amorphous 1:1:2 indium-gallium-zinc oxide, In atom (bonded to 6 O at 2.13 to 2.29 Å), defect-free, melt-quenched sample 8
functional: HSE06 on r2SCAN geometries
remark: such values missed their lab check, which had only other elements; a learned potential made the glass
C_Q(¹¹⁵In): 147 MHz

hydroxylated α-cristobalite SiO2(101) (single silanols, 4.9 OH/nm²), band of the antisymmetric deformation of CH3 bonded to N (12 modes per cell) at the reacting site after the step O-H* + Mo(NMe2)4 → O-Mo(NMe2)3* + HNMe2, slab model with a cell area of 1.6 nm²
functional: rev-vdW-DF2
remark: not checked against measurements; the product may have lower forms
IR intensity per cell with the field normal to the surface: 22 km/mol

h-BN [P63/mmc], Mg on B's site next to Si on B's site, at the measured lattice, charge +1, spin 1/2, about C1 symmetry, nucleus: B with 3 N at 1.43 to 1.44 Å, 1.43 Å from the atom with the most spin
functional: PBEsol on HSE06 geometries
isotropic component of the boron-11 hyperfine interaction: -12.8 MHz
axial part b of the boron-11 hyperfine tensor (where A∥ = a + 2b): 3.79 MHz
¹¹B quadrupolar coupling constant C_Q: 3.45 MHz
local spin population from Voronoi analysis: 0.006 electrons

vapor-phase conversion of RhH(CO)3 into RhH2(CH3O)(CO)3 via CH3OH oxidative addition
functional: transition-state theory with Eckart tunneling on PBE0-D3(BJ)//ωB97X-D3(BJ)
remark: the same calculation in ωB97M-V missed its lab check on rates; may be far slower at low pressure
base-10 logarithm of the limiting high-pressure rate constant k_∞ in cm³ molecule⁻¹ s⁻¹ at 100 °C: -35.9
base-10 logarithm of the limiting high-pressure rate constant k_∞ in cm³ molecule⁻¹ s⁻¹ at 200 °C: -31.4
base-10 logarithm of the limiting high-pressure rate constant k_∞ in cm³ molecule⁻¹ s⁻¹ at 300 °C: -28.4
base-10 logarithm of the limiting high-pressure rate constant k_∞ in cm³ molecule⁻¹ s⁻¹ at 400 °C: -26.3

second transition structure along the aqueous pathway for H3O⁺-assisted Y–O scission by HF in Y2O3 modeled as an Y(OH)2(H2O)-OY(OH)2(H2O) cluster, 3 further explicit waters, etchant at 1 mol/L, its parts already together, a path on which the metal first binds the new group; at this point: Y-O breaks
functional: ωB97M-V/SMD//B3LYP-D4
WBI(Y–O_leaving): 0.08
IAO partial charge of the central Y: 1.50 e
IAO charge on the leaving O: -0.86 e

gas-phase ligand exchange Ru(EtCp)(dmpd) + AlCl3 → Ru(EtCp)Cl + Al(dmpd)Cl2, dmpd: 2,4-dimethylpentadienyl
functional: r2SCAN-D4//ωB97X-D3(BJ)
remark: not checked against measurements
enthalpy change from reactants to products at 298 K: 161.4 kJ mol⁻¹

ZnS (wurtzite, P6_3mc), stress-free, lowest unconstrained path found for polarization reversal in 48 formula units
functional: HSE06 on r2SCAN+rVV10 geometries
calculated band gap (at the transition state): 3.49 eV

SiH2CH3 adsorbed on Si-terminated Mo3Si(110) precovered with 3.7 PF3 per nm², 1.35 nm² cell
functional: RPBE//rev-vdW-DF2
remark: the same calculation in rev-vdW-DF2 missed its lab check on clean surfaces; the layer rearranges into a higher form than its reference, and a lower one may exist
energy of formation from CH4(g), SiH4(g) and H2(g): 0.40 eV
ΔΔE_ads vs. clean surface (positive = weaker binding): 0.81 eV

a 2-atom Mg cluster on bare CoSi2(111), ending in a Si-Co-Si trilayer, lowest form found, unreacted with the surface
functional: r2SCAN+rVV10
remark: this method missed its lab check
energy released per atom when isolated adatoms aggregate into the cluster (positive if exothermic): -0.17 eV
E_(N−1) + E_1 − E_N (adsorbed clusters and isolated adatom): -0.35 eV
E_f/atom, referenced to the bulk metal: -1.22 eV
energy released per atom on forming the adsorbed cluster from free gas-phase atoms (positive if exothermic): 3.04 eV

amorphous 1:3:2 indium-gallium-zinc oxide, O atom (neighbours Ga at 1.93 Å (which has 3 O), Ga at 1.97 Å (4 O), Zn at 2.10 Å (5 O), In at 2.27 Å (5 O); 2.87 Å from the defect) at an O vacancy (charge 0; the missing O was bonded to 2 Ga and 1 Zn; nearest metals Ga at 1.5 Å, Ga at 1.5 Å, Zn at 2.0 Å, Ga at 2.9 Å and Zn at 3.5 Å), broadened by 1 eV, energy scale aligned to the experimental peak of ZnO
functional: r2SCAN with a full core hole
remark: not checked against measurements; a learned potential made the glass
absolute height of the 1st of 3 peaks in the oxygen K-edge absorption spectrum: 0.94 Mb
O K-edge XAS peak cross-section (peak 2 of 3): 1.07 Mb
oxygen K-edge X-ray absorption cross section at peak 3 of 3: 0.89 Mb

Ti3AlC(001)–amorphous HfO2–Ti3AlC(001) junction, Hf atom (bonded to 6 O at 2.00 to 2.30 Å; bonded to the added O; 2.7 Å into the amorphous HfO2 from the electrode's outer plane) at interstitial O (1.8 Å into the amorphous HfO2 from the electrode's outer plane) in a stack
functional: LAK ΔSCF on r2SCAN geometries
remark: atoms' shifts narrowly missed their lab check; one small model of the interface; the stack's own moments are left out; without the defect, a final state screened by an electron from the metal, up to 1 eV under the poorly screened one; a final state screened by an electron from the metal, up to 1 eV under the poorly screened one; the frozen core made Hf's shifts 21% too large in test molecules
Hf 4f BE shift vs. the same atom without the defect: 0.51 eV

o-Hf0.5Zr0.5O2 (Pca2_1) anion-doped with Se on 1.56% of the anion sublattice, fully relaxed, one Hf16Zr16O63Se SQS, lowest unconstrained polarization switching pathway found for 32 f.u.
functional: DFT (r2SCAN)
remark: not checked against measurements
energy barrier to polarisation reversal, ΔE_b: 47.0 meV per formula unit

sublimation 1/2 La2(OtBu)2(C5H5)4(s) → LaC14H19O(g), molecular crystal, space group P21/c, Z = 2 in the primitive cell, hypothetical structure based on the Er analogue
functional: rev-vdW-DF2
remark: this method missed its lab check on differences between like compounds; probably too high, as the crystal has no thermal expansion or disorder; a very soft mode may overstate the entropy and pressure
ΔS_subl (T = 298 K, P = 1 bar): 273 J/(mol K)

aqueous cleavage of the Si-Ge bond of Si(OH)-Ge at a corner of a ten-atom cage cut from silicon and capped with H, as on a (111) face, with Si elsewhere (a cluster model of SiGe) by HF, 3 additional explicit water molecules, 1 M etchant, associative mechanism
functional: PBE0-D3(BJ)/SMD//B3LYP-D4
remark: this method missed its lab check; the change with temperature is unreliable; rough, as its top isn't a saddle; ωB97M-V's barriers for Ge and SiGe are far above those from measured etch rates
log10 of the reaction rate per bond in 1/s from the Eyring equation at 80 °C with 1 M etchant: 1.0

Σ5 [001]-axis symmetric tilt grain boundary with (310) boundary plane in fcc Cu, stretched perpendicular to the GB plane at 0 K, in-plane lattice parameters fixed, bicrystal of 40 sites, 3.6 Å minimum width, GBs 12 Å apart, energy cutoff of 520 eV, strain measured from the undoped bicrystal length, tension taken as positive
functional: RPBE
normal stress at 15.75% strain: 12.7 GPa

rhombohedral Al2O3 [R-3c, No. 167], (01-11) cleavage, corundum-type structure, a corrugated cut whose sides interlock by 0.44 Å, with O outermost on both sides
functional: DFT (r2SCAN)
remark: this cut was chosen for its relaxed work, and a flat one may break fewer bonds; on a k-mesh that may miss the band edges
calculated bandgap at a rigid opening displacement of 1.4 Å: 3.03 eV
calculated bandgap at a rigid opening displacement of 1.9 Å: 2.09 eV
calculated bandgap at a rigid opening displacement of 2.6 Å: 1.39 eV
calculated bandgap at a rigid opening displacement of 3.6 Å: 1.06 eV

4H-SiC, W_C defect, 4H polytype, off-site W_C(h) resembling W_i next to V_C, charge state +3, 1 unpaired electron
functional: DFT (r2SCAN)
interatomic distance from W to each of its 2 nearest C among the neighbours of W and of its original site: 2.17 angstrom
W–C stretching force constant for the 2 nearest C atoms among the neighbors of W and of its initial site: 11.2 eV/Å²
closest W···Si contact distance among Si atoms adjacent to W or to its site before relaxation: 2.24 angstrom
stretching constant k(W–Si) for the nearest Si among atoms neighboring W or its starting site: 20.0 eV/Å²
d(W–Si) for the 2nd–3rd closest Si neighboring W or its starting site: 2.36 angstrom
W–Si bond-stretching force constant k (2nd–3rd closest Si among the neighbours of W and of its original site): 12.7 eV/Å²

In on Al's site near the interface of amorphous Al2O3 on amorphous InGa3Zn2O8, 0.9 Å into the amorphous Al2O3 from interface 1, at a site bonded to 6 O
functional: hybrid DFT (HSE06)
remark: one site in one model
net spin magnetic moment in charge state 0: 0.00 μB
nearest-neighbor distance of the In atom, to O, charge state 0: 2.014 angstrom
IAO atomic charge of In for the defect in charge state 0: 1.29 e

amorphous Ga-Zn oxide (Ga:Zn = 2:1), O atom (bonded to 2 Ga and 2 Zn; 2.10 Å from the defect) at interstitial H (charge +1; as a hydroxyl; nearest metals Ga at 2.3 Å, Zn at 2.6 Å, Zn at 2.6 Å, Ga at 3.0 Å and Zn at 3.3 Å)
functional: LAK on r2SCAN geometries
remark: such values missed their lab check; a learned potential made the glass; the sign means little, as η is near 1
C_Q(¹⁷O): -3.28 MHz

the aqueous cleavage of the Si-O bond of Si(CH2NH2)(OH)2-OSiH3 (a cluster model of a low-k film or a silane's monolayer) by water (helped by H3PO4), 3 further explicit waters, etchant at 1 mol/L, associative path
functional: PBE0-D3(BJ)/SMD//B3LYP-D4
remark: this method missed its lab check
G_rel of the product complex (25 °C, reference: infinitely separated reactants): -20.7 kJ mol⁻¹

gaseous YPhCl, name: chloro(phenyl)yttrium
functional: ωB97M-V//ωB97X-D3(BJ)
remark: not checked against measurements
AIE: 5.78 eV

Ru(dmpd)2 adsorbed on Ru(0001), dmpd: 2,4-dimethylpentadienyl
functional: detailed balance with unit sticking on rev-vdW-DF2
remark: this method missed its lab check on binding energies
log10 k_des(200 °C) in s⁻¹: 1.4
log10 k_des(300 °C) in s⁻¹: 4.2
log10 k_des(400 °C) in s⁻¹: 6.2

HfO2 [Pca21], W on Hf's site, net spin 1 μB at charge -3 and 0 μB at charge -4
functional: HISS
remark: such barriers missed their lab check, and real ones can be far lower
E_b,n (classical, CC diagram, q = -3 before capture): 0.06 eV
Marcus activation energy for electron capture by the defect in charge state -3: 0.05 eV

Cl on an outer S site in free-standing monolayer TiS3
functional: r2SCAN+rVV10 with spin–orbit coupling
remark: depends on the cell's size; such values missed their lab check
acceptor level (0/-) above E_v: 0.31 eV
acceptor level (0/-) below E_c: 0.21 eV
ε(0/-1) − E_vac: -5.28 eV